Relaxed structures from a DFT study of Ti on Al's site at the threading screw (c-type) dislocation in AlN (P63mc)

They can include metastable forms and reference structures, such as a clean host or a free molecule. Learned potentials proposed many of the starting structures, and made any amorphous part.

The defect in the dipole's cell (Al335N336Ti, net moment 1 μB), relaxed in r2SCAN:
672
Lattice="17.0646 -18.8737 2.4891 20.2065 18.8737 -2.4891 0 0 9.9566" pbc="T T T"
N 26.643 11.684 -1.417
N 17.38 11.67 -1.331
N 15.846 14.322 -1.319
N 20.46 11.692 -1.206
N 23.552 11.694 -1.235
N 18.911 14.404 -1.102
N 22.006 14.403 -1.05
Al 14.232 9.886 -1.022
Al 26.669 9.882 -0.872
Al 15.803 7.221 -0.823
Al 17.354 9.881 -0.765
Al 15.799 12.535 -0.825
N 20.449 17.108 -0.798
Al 25.116 7.191 -0.743
Al 20.454 9.887 -0.653
Al 23.56 9.888 -0.689
Al 25.117 12.579 -0.675
Al 17.35 4.504 -0.555
Al 18.902 7.189 -0.646
Al 22.009 7.19 -0.619
Al 18.9 12.583 -0.624
Al 22.007 12.584 -0.574
Al 20.456 4.497 -0.464
Al 23.574 4.493 -0.517
Al 17.339 15.27 -0.519
Al 20.451 15.277 -0.391
Al 18.907 1.81 -0.229
Al 22.021 1.807 -0.218
N 4.915 4.502 -0.109
N 31.182 1.857 -0.01
Al 23.531 -0.881 0.119
Al 1.797 0.883 0.087
Al 4.896 0.882 0.089
Al 35.952 0.88 0.133
N 7.981 4.614 0.096
Al 14.12 -0.919 0.2
Al 7.94 0.926 0.249
N 9.334 2.074 0.172
N 32.827 4.515 0.212
Al 26.573 -0.925 0.305
Al 32.755 0.919 0.257
N 9.601 7.207 0.401
Al 15.769 -3.574 0.493
Al 25.083 -3.593 0.531
Al 6.456 3.593 0.48
N 11.16 9.892 0.544
N 11.067 -4.498 0.601
N 11.16 4.504 0.588
N 29.789 -4.503 0.672
Al 29.695 -1.499 0.737
Al 11.065 1.5 0.673
N 29.708 4.502 0.684
Al 12.667 -3.525 0.825
Al 7.982 6.349 0.807
N 12.712 7.204 0.76
Al 26.604 -6.345 0.895
Al 31.307 3.525 0.9
Al 9.449 3.771 0.882
N 28.186 7.193 0.883
N 14.261 9.899 0.879
Al 28.076 -3.769 0.954
N 12.874 1.962 1.039
N 26.631 9.879 1.027
N 7.977 -4.485 1.056
N 31.505 -1.961 1.104
N 26.62 4.488 1.128
N 14.283 4.554 1.097
N 15.819 7.21 1.077
N 17.363 9.9 1.134
N 15.807 12.601 1.07
Al 11.13 -6.282 1.18
N 9.561 -1.737 1.222
Al 11.12 6.304 1.167
N 25.082 7.189 1.153
N 20.451 9.895 1.247
N 23.541 9.897 1.211
N 25.089 12.597 1.227
Al 9.57 -8.987 1.32
Al 29.743 -6.299 1.271
N 4.9 -4.475 1.346
N 28.197 1.738 1.288
N 17.348 4.474 1.345
Al 29.777 6.281 1.283
N 18.903 7.183 1.254
N 21.995 7.185 1.282
Al 12.676 8.998 1.318
N 18.905 12.607 1.275
N 21.997 12.603 1.325
N 20.445 4.474 1.438
N 23.543 4.477 1.386
N 17.349 15.313 1.372
Al 9.564 -3.617 1.511
N 6.428 -1.775 1.527
Al 28.219 8.983 1.468
Al 14.223 11.689 1.474
N 20.448 15.304 1.507
Al 8.015 -6.299 1.552
Al 31.333 -3.678 1.632
N 34.402 -1.746 1.629
N 15.771 1.75 1.581
N 25.068 1.777 1.574
Al 28.207 3.618 1.584
Al 12.705 3.682 1.559
Al 14.238 6.344 1.576
Al 26.661 6.298 1.641
Al 15.789 9.006 1.621
N 3.348 -1.77 1.667
N 18.883 1.77 1.672
N 21.988 1.772 1.683
Al 25.104 8.984 1.72
Al 17.34 11.689 1.747
Al 26.651 11.653 1.666
Al 15.763 14.389 1.734
Al 17.336 6.297 1.814
Al 18.894 8.989 1.8
Al 22 8.989 1.835
Al 23.553 11.684 1.843
Al 6.467 -3.609 1.916
Al 15.774 3.607 1.916
Al 20.446 6.293 1.914
Al 23.554 6.294 1.864
Al 20.446 11.687 1.87
N 17.305 -0.927 1.992
N 20.429 -0.921 1.985
N 23.536 -0.926 2.023
N 1.793 0.924 1.988
N 4.899 0.929 1.995
N 35.941 0.931 2.028
Al 25.108 3.611 1.968
Al 18.881 14.384 1.974
Al 21.999 14.379 2.026
Al 3.356 -3.6 2.075
N 14.095 -0.972 2.119
N 7.947 0.939 2.114
Al 18.886 3.601 2.077
Al 21.997 3.602 2.093
Al 7.882 -0.888 2.223
N 26.578 -0.936 2.17
Al 32.768 -0.947 2.247
Al 10.67 -0.717 2.202
Al 14.137 0.949 2.188
N 32.732 0.974 2.177
N 18.864 -14.38 2.332
N 18.875 -3.606 2.261
N 21.995 -3.604 2.279
Al 4.891 -0.912 2.335
Al 29.308 0.718 2.267
Al 17.319 0.913 2.337
Al 26.522 0.891 2.277
Al 20.434 17.069 2.273
N 15.738 -14.38 2.423
N 20.446 -6.281 2.428
N 15.75 -3.61 2.388
N 25.104 -3.617 2.436
Al 1.796 -0.91 2.374
Al 35.952 -0.909 2.373
Al 20.433 0.913 2.372
Al 23.53 0.914 2.365
N 10.975 0.999 2.434
N 6.477 3.615 2.386
N 17.308 -11.702 2.513
N 20.427 -11.693 2.479
N 21.996 -8.97 2.544
N 17.307 -6.287 2.481
N 23.552 -6.298 2.54
N 29.606 -0.999 2.498
N 23.524 -11.646 2.606
N 15.752 -8.995 2.628
N 18.873 -8.988 2.57
N 14.197 -11.674 2.695
N 25.108 -8.993 2.734
N 14.206 -6.335 2.693
N 12.637 -3.678 2.73
Al 15.742 -1.761 2.728
Al 18.873 -1.776 2.667
Al 21.984 -1.775 2.687
Al 3.349 1.779 2.673
N 9.555 3.696 2.741
N 8.032 6.324 2.707
N 26.651 -6.323 2.794
N 28.181 -3.694 2.813
Al 25.066 -1.782 2.819
Al 6.435 1.781 2.774
Al 34.378 1.761 2.779
N 31.278 3.68 2.804
Al 17.312 -15.298 2.874
Al 20.42 -15.298 2.854
N 12.634 -8.988 2.886
Al 20.438 -4.466 2.914
N 9.618 8.986 2.885
Al 14.202 -15.3 3.04
Al 18.875 -12.601 3.034
N 11.072 -11.675 2.996
Al 18.885 -7.144 3.046
Al 17.326 -4.468 2.966
Al 23.536 -4.479 3.004
Al 9.493 1.85 3.045
Al 4.912 4.474 2.968
Al 15.764 -12.606 3.137
Al 21.975 -12.594 3.081
Al 17.303 -9.916 3.126
Al 20.458 -9.902 3.09
Al 21.982 -7.172 3.099
N 11.082 -6.298 3.081
Al 28.124 -1.849 3.108
N 11.163 6.278 3.068
Al 23.524 -9.868 3.225
N 9.529 -8.986 3.218
Al 15.79 -7.2 3.194
N 29.782 -6.277 3.171
Al 14.242 -4.533 3.176
Al 7.979 4.521 3.227
N 29.73 6.302 3.185
N 12.716 8.974 3.218
Al 14.219 -9.888 3.328
Al 25.075 -7.196 3.282
Al 26.605 -4.518 3.297
Al 12.726 -1.955 3.316
Al 32.883 4.532 3.251
Al 12.665 -12.583 3.379
N 9.421 -3.723 3.381
Al 31.365 1.956 3.384
N 28.186 8.992 3.368
N 14.267 11.677 3.372
Al 26.639 -9.876 3.475
Al 12.676 -7.198 3.478
N 7.954 -6.328 3.453
N 31.298 -3.522 3.53
N 12.674 3.526 3.456
N 28.068 3.726 3.454
N 14.253 6.274 3.47
N 26.606 6.333 3.542
Al 9.571 7.194 3.473
N 15.812 8.978 3.519
Al 11.116 -9.894 3.624
Al 28.189 -7.186 3.586
N 25.079 8.997 3.62
Al 11.132 9.891 3.625
N 17.368 11.682 3.643
N 26.633 11.673 3.567
N 15.834 14.387 3.617
Al 11.1 -4.51 3.667
Al 11.077 4.498 3.686
N 17.351 6.27 3.713
N 18.907 8.977 3.699
N 21.997 8.985 3.737
N 23.547 11.7 3.743
Al 9.565 -7.206 3.838
Al 29.702 -4.493 3.768
N 6.425 -3.576 3.825
N 10.961 -1.373 3.799
N 15.79 3.565 3.806
Al 29.742 4.511 3.751
N 20.446 6.274 3.814
N 23.535 6.28 3.766
Al 12.667 7.192 3.85
N 20.456 11.692 3.772
N 29.603 1.371 3.865
N 25.073 3.579 3.878
N 18.91 14.398 3.876
N 22.008 14.405 3.928
N 3.336 -3.572 3.974
N 18.889 3.575 3.975
N 21.984 3.574 3.992
Al 28.213 7.205 3.953
Al 14.23 9.886 3.958
N 7.9 -0.869 4.07
N 14.13 0.87 4.103
N 26.545 0.871 4.125
Al 26.659 9.879 4.11
Al 15.792 12.575 4.13
Al 7.965 -4.593 4.172
Al 9.285 -2.054 4.206
N 4.876 -0.878 4.235
N 32.757 -0.865 4.162
N 17.313 0.881 4.23
Al 14.201 4.489 4.151
Al 26.609 4.594 4.244
Al 15.779 7.192 4.154
Al 25.089 7.22 4.237
Al 17.342 9.883 4.208
N 20.466 17.106 4.174
Al 31.092 -1.764 4.328
N 1.787 -0.88 4.273
N 35.941 -0.875 4.265
N 20.431 0.884 4.27
N 23.522 0.881 4.264
Al 12.466 1.769 4.261
Al 27.927 2.055 4.27
Al 18.888 7.188 4.33
Al 20.447 9.888 4.325
Al 23.551 9.898 4.29
Al 25.116 12.583 4.304
Al 4.898 -4.502 4.424
Al 17.318 4.494 4.42
Al 21.995 7.195 4.36
Al 18.897 12.58 4.353
Al 22.005 12.587 4.404
Al 20.436 4.498 4.514
Al 23.541 4.503 4.465
Al 17.345 15.265 4.458
N 15.806 -1.813 4.624
N 18.9 -1.801 4.565
N 22.021 -1.798 4.587
Al 34.343 -1.8 4.65
N 3.376 1.807 4.574
Al 15.712 1.805 4.6
Al 20.456 15.275 4.583
Al 6.428 -1.809 4.664
N 25.157 -1.806 4.721
N 6.516 1.806 4.676
Al 18.867 1.809 4.742
Al 25.069 1.811 4.71
N 34.441 1.822 4.675
N 17.308 -15.264 4.774
N 20.425 -15.265 4.755
N 20.464 -4.467 4.813
Al 3.341 -1.808 4.751
Al 21.981 1.81 4.766
N 14.182 -15.265 4.935
N 18.877 -12.576 4.937
N 18.902 -7.063 4.923
N 17.326 -4.48 4.864
N 23.577 -4.494 4.908
N 9.699 1.854 4.903
N 4.939 4.492 4.871
N 15.74 -12.599 5.036
N 22.001 -12.589 4.981
N 17.214 -9.956 5.028
N 20.552 -9.926 4.977
N 22.006 -7.18 5.004
N 28.34 -1.855 4.968
N 23.577 -9.874 5.125
N 15.794 -7.225 5.097
N 14.267 -4.609 5.073
N 12.914 -2.069 5.149
Al 17.352 -0.878 5.064
Al 20.453 -0.879 5.062
Al 23.571 -0.874 5.109
Al 1.816 0.883 5.066
Al 4.932 0.88 5.078
Al 35.989 0.883 5.1
N 8.059 4.513 5.118
N 32.905 4.616 5.147
Al 17.305 -17.094 5.177
N 14.178 -9.879 5.227
N 25.12 -7.199 5.18
N 26.694 -4.514 5.188
Al 14.306 -0.919 5.225
Al 26.765 -0.92 5.235
Al 8.128 0.921 5.179
N 31.551 2.076 5.218
N 12.641 -12.54 5.27
Al 18.897 -3.569 5.337
Al 32.945 0.926 5.286
Al 18.872 -14.4 5.409
N 12.647 -7.202 5.381
Al 22.011 -3.562 5.36
N 9.614 7.193 5.371
Al 15.759 -14.413 5.504
N 11.078 -9.886 5.525
Ti 18.858 -8.993 5.489
N 28.242 -7.2 5.484
Al 20.457 -6.238 5.522
Al 15.789 -3.58 5.456
Al 25.112 -3.575 5.527
Al 6.48 3.576 5.475
N 11.163 9.883 5.524
Al 17.307 -11.736 5.601
Al 20.449 -11.705 5.565
Al 22.02 -8.974 5.644
Al 17.341 -6.253 5.566
Al 23.55 -6.272 5.62
N 11.088 -4.498 5.566
N 11.181 4.499 5.579
Al 23.522 -11.672 5.691
Al 15.75 -9.001 5.726
N 9.536 -7.197 5.739
N 29.812 -4.502 5.662
Al 11.183 -1.496 5.65
Al 29.823 1.499 5.717
N 29.728 4.506 5.651
N 12.709 7.189 5.746
Al 14.223 -11.679 5.766
Al 25.101 -8.984 5.817
Al 14.267 -6.342 5.784
Al 9.582 3.526 5.803
Al 8.022 6.292 5.778
Al 26.648 -6.29 5.867
Al 12.799 -3.766 5.859
Al 28.212 -3.525 5.877
Al 31.441 3.771 5.935
N 28.185 7.21 5.854
N 14.265 9.88 5.856
Al 12.661 -8.992 5.967
N 9.373 -1.957 6.018
N 14.271 4.485 6.034
N 15.813 7.187 6.05
N 26.641 9.902 6.01
N 15.847 12.542 6.03
Al 11.117 -11.679 6.082
Al 11.127 -6.297 6.145
N 7.964 -4.548 6.076
N 28.013 1.962 6.082
N 26.609 4.556 6.148
N 25.078 7.213 6.137
N 17.371 9.874 6.107
N 12.687 1.738 6.2
Al 11.117 6.283 6.157
N 18.906 7.176 6.231
N 20.456 9.892 6.226
N 23.543 9.906 6.19
N 25.102 12.609 6.203
Al 9.567 -8.989 6.297
Al 29.741 -6.282 6.261
N 4.899 -4.468 6.324
N 31.322 -1.736 6.268
N 17.349 4.476 6.323
Al 29.775 6.303 6.251
N 21.997 7.185 6.261
Al 12.678 8.985 6.297
N 18.918 12.595 6.255
N 22.006 12.604 6.304
N 20.45 4.472 6.416
N 23.545 4.474 6.365
Al 28.225 8.998 6.447
Al 14.24 11.668 6.441
N 17.381 15.297 6.368
Al 9.542 -3.677 6.538
N 15.821 1.776 6.505
Al 12.684 3.619 6.489
Al 14.233 6.299 6.529
N 20.469 15.303 6.483
Al 8.009 -6.338 6.554
Al 31.312 -3.617 6.563
N 34.451 -1.774 6.553
N 6.476 -1.745 6.56
N 25.117 1.749 6.607
N 18.901 1.771 6.644
Al 28.186 3.68 6.611
Al 26.656 6.343 6.643
Al 15.79 8.986 6.594
Al 26.675 11.688 6.644
N 3.365 -1.766 6.652
N 22.007 1.768 6.668
Al 25.108 9.005 6.703
Al 17.363 11.653 6.725
Al 15.845 14.281 6.733
Al 17.339 6.294 6.792
Al 23.558 6.295 6.843
Al 18.902 8.978 6.778
Al 22.006 8.989 6.814
Al 20.458 11.682 6.85
Al 23.565 11.692 6.821
Al 6.473 -3.603 6.895
Al 15.781 3.61 6.893
Al 25.116 3.606 6.948
Al 20.45 6.29 6.893
N 17.35 -0.928 6.971
N 20.457 -0.923 6.963
N 23.58 -0.929 7.004
N 1.819 0.925 6.966
N 4.942 0.932 6.973
N 35.985 0.931 7.005
Al 18.913 14.372 6.954
Al 22.018 14.38 7.005
N 17.325 -17.063 7.076
Al 3.361 -3.597 7.057
N 14.303 -0.938 7.091
N 8.151 0.977 7.099
Al 18.893 3.602 7.052
Al 22.004 3.599 7.075
N 18.891 -3.609 7.239
N 26.786 -0.976 7.154
Al 8.11 -0.945 7.168
Al 30.21 -0.716 7.246
Al 11.577 0.72 7.18
Al 14.367 0.889 7.202
Al 26.749 0.946 7.224
N 32.941 0.938 7.15
N 18.879 -14.379 7.309
N 22.008 -3.61 7.26
Al 4.929 -0.909 7.318
Al 32.997 -0.889 7.257
Al 35.99 -0.91 7.346
Al 17.358 0.913 7.312
Al 23.568 0.911 7.349
Al 20.474 17.067 7.257
N 15.763 -14.372 7.403
N 20.44 -6.297 7.423
N 15.776 -3.616 7.363
N 25.126 -3.617 7.422
N 11.274 -0.997 7.412
Al 1.814 -0.909 7.353
Al 20.453 0.911 7.351
N 6.495 3.616 7.37
N 17.316 -11.693 7.499
N 20.441 -11.69 7.465
N 21.994 -8.989 7.541
N 17.329 -6.297 7.468
N 23.558 -6.299 7.519
N 29.912 1.001 7.478
N 23.55 -11.68 7.587
N 15.766 -8.993 7.622
N 18.868 -9.008 7.556
Al 18.901 -1.779 7.648
Al 3.375 1.781 7.649
N 14.218 -11.644 7.666
N 25.112 -9.002 7.713
N 14.223 -6.322 7.684
N 12.695 -3.694 7.718
Al 22.01 -1.779 7.664
Al 6.505 1.767 7.71
N 9.611 3.68 7.709
N 8.039 6.335 7.67
Al 20.435 -15.298 7.833
N 26.666 -6.338 7.757
N 28.239 -3.681 7.781
Al 15.816 -1.781 7.751
Al 25.139 -1.766 7.755
Al 34.453 1.783 7.8
N 31.338 3.697 7.793
Al 17.329 -15.297 7.854
N 12.639 -8.978 7.866
Al 17.344 -4.478 7.942
Al 20.444 -4.475 7.895
Al 4.919 4.475 7.948
Al 14.226 -15.282 8.004
Al 18.882 -12.599 8.011
N 11.085 -11.661 7.985
Al 18.884 -7.194 8.05
N 11.087 -6.274 8.046
Al 23.548 -4.477 7.987
Al 12.757 -1.848 8.022
Al 15.774 -12.594 8.112
Al 21.987 -12.601 8.061
Al 17.33 -9.904 8.143
Al 20.43 -9.898 8.094
Al 21.987 -7.18 8.077
Al 31.395 1.851 8.089
N 11.165 6.299 8.059
Al 23.533 -9.891 8.2
N 9.534 -8.966 8.198
Al 15.8 -7.197 8.18
N 29.787 -6.303 8.162
Al 14.272 -4.519 8.204
Al 26.633 -4.535 8.227
Al 8.005 4.536 8.156
N 29.736 6.282 8.151
N 12.716 8.984 8.196
Al 14.23 -9.872 8.309
Al 25.082 -7.202 8.252
Al 9.521 1.957 8.296
Al 32.914 4.521 8.278
N 28.193 8.981 8.347
N 14.27 11.672 8.342
Al 12.705 -12.528 8.366
N 7.995 -6.269 8.449
N 31.451 -3.726 8.432
N 9.575 -3.521 8.435
Al 28.153 -1.957 8.361
N 12.826 3.724 8.359
N 14.293 6.329 8.43
Al 26.641 -9.891 8.451
Al 12.681 -7.186 8.452
N 28.221 3.526 8.508
N 26.647 6.277 8.537
Al 9.569 7.197 8.456
N 15.823 8.994 8.495
Al 11.119 -9.877 8.606
Al 28.192 -7.197 8.569
Al 11.148 4.511 8.645
N 25.094 8.983 8.6
Al 11.126 9.884 8.602
Al 11.173 -4.493 8.664
Al 29.775 -4.511 8.728
Al 29.816 4.496 8.747
N 17.365 6.278 8.694
N 23.55 6.271 8.741
N 18.916 8.974 8.679
N 22.004 8.981 8.715
Al 9.582 -7.185 8.829
N 6.458 -3.56 8.786
N 29.915 -1.371 8.843
N 11.285 1.375 8.778
N 15.822 3.577 8.803
N 25.106 3.564 8.839
N 20.458 6.272 8.793
Al 12.682 7.205 8.816
Al 28.231 7.19 8.942
N 3.359 -3.57 8.955
N 14.347 0.871 9.049
N 18.912 3.574 8.951
N 22.008 3.573 8.973
Al 8.047 -4.485 9.13
N 8.118 -0.865 9.083
N 32.974 -0.869 9.105
N 26.761 0.866 9.138
Al 14.283 4.594 9.15
Al 31.592 -2.055 9.248
Al 9.782 -1.765 9.24
N 4.935 -0.876 9.21
N 35.999 -0.877 9.245
N 17.371 0.88 9.211
N 20.462 0.882 9.249
N 23.579 0.878 9.242
Al 12.962 2.056 9.184
Al 26.691 4.488 9.201
N 1.818 -0.879 9.251
Al 28.425 1.766 9.304
Al 4.93 -4.49 9.4
N 18.872 -1.805 9.549
N 3.349 1.809 9.547
Al 6.536 -1.801 9.58
N 21.988 -1.807 9.562
N 6.44 1.822 9.605
Al 15.819 1.811 9.641
Al 25.176 1.803 9.627
N 20.437 -15.263 9.732
Al 3.381 -1.805 9.722
N 15.732 -1.804 9.652
N 25.077 -1.823 9.651
Al 34.45 -1.808 9.69
N 34.364 1.807 9.702
N 17.322 -15.261 9.754
N 17.31 -4.491 9.844
N 20.434 -4.49 9.793
N 14.208 -15.254 9.908
N 18.877 -12.578 9.911
N 23.548 -4.506 9.886
N 12.55 -1.854 9.88
N 15.758 -12.573 10.012
N 21.993 -12.58 9.96
N 17.316 -9.889 10.048
N 20.436 -9.886 10.006
N 18.876 -7.187 9.965
N 21.992 -7.187 9.974
Al 20.432 -0.881 10.041
N 23.544 -9.884 10.096
N 15.761 -7.194 10.075
N 26.612 -4.616 10.123
N 14.189 -4.512 10.095
Al 17.316 -0.877 10.054
Al 17.331 -17.092 10.159
N 14.2 -9.873 10.206
N 25.09 -7.229 10.151
N 27.967 -2.075 10.194
N 12.661 -12.547 10.266
Al 18.878 -3.573 10.318
Al 21.986 -3.574 10.337
Al 18.88 -14.397 10.387
N 26.67 -9.889 10.353
N 12.634 -7.193 10.35
Al 15.776 -14.393 10.477
Al 20.43 -11.696 10.539
N 11.085 -9.885 10.503
N 28.226 -7.207 10.471
Al 17.326 -6.271 10.543
Al 20.436 -6.269 10.49
Al 17.328 -11.7 10.572
Al 18.88 -8.983 10.587
Al 21.984 -8.974 10.605
Al 23.532 -6.283 10.595
Al 23.52 -11.675 10.662
Al 15.776 -8.981 10.691
N 9.539 -7.191 10.726
Al 14.236 -11.671 10.755
Al 25.076 -9.001 10.791
Al 14.227 -6.291 10.757
Al 12.67 -8.983 10.943
Al 11.122 -11.682 11.055
N 17.297 -17.066 12.059
